Simulation summary

Compound; System; Method; Remark; Result
glassy InGaZnO4; "O atom (bonded to 2 In and 1 Ga; 3.83 Å from the defect) at an O vacancy holding one H (charge +1; as H on metal; the missing O was bonded to 2 In and 1 Zn; nearest metals In at 2.0 Å, In at 2.2 Å, Zn at 2.6 Å, Ga at 3.4 Å and Ga at 3.6 Å)"; HSE06 on r2SCAN geometries; "such values missed their lab check; a learned potential made the glass; includes a lasting rearrangement of the glass"; oxygen-17 quadrupolar coupling C_Q 3.57 MHz
the reaction Cu(hfac)2* → Cu(hfac)* + hfac* on Al-terminated θ-CuAl2(001) precovered with 15.9 Al per nm²; 1.83 nm² cell, hfac: hexafluoroacetylacetonate; r2SCAN+rVV10//rev-vdW-DF2; the same calculation in rev-vdW-DF2 missed its lab check on clean surfaces' barriers; energy of the activated complex relative to the reactant in the gas phase -4.60 eV
H interstitial in 2:1:1 (In:Ga:Zn) amorphous In-Ga-Zn oxide; 171-atom sample no. 7; r2SCAN + transition-state theory; "a learned potential made the glass; not checked against measurements"; "hydrogen/deuterium diffusion coefficient ratio, DH/DD, at 100 °C 1.4; hydrogen/deuterium diffusion coefficient ratio, DH/DD, at 200 °C 1.4; hydrogen/deuterium diffusion coefficient ratio, DH/DD, at 300 °C 1.4; hydrogen/deuterium diffusion coefficient ratio, DH/DD, at 400 °C 1.4"
gaseous MoCp(allyl)(CO)2; name: (allyl)dicarbonyl(cyclopentadienyl)molybdenum; binary-encounter-Bethe (BEB) theory on Hartree-Fock orbitals with an ωB97M-V threshold; "not checked against measurements; Hartree-Fock's electronic state may differ from DFT's"; "electron-impact total ionization cross section (TICS) at 50 eV 26.1 Å²; electron-impact total ionization cross section (TICS) at 70 eV 28.0 Å²; electron-impact total ionization cross section (TICS) at 100 eV 27.6 Å²; electron-impact total ionization cross section (TICS) at 200 eV 22.3 Å²; electron-impact total ionization cross section (TICS) at 500 eV 13.3 Å²; electron-impact total ionization cross section (TICS) at 1000 eV 8.11 Å²"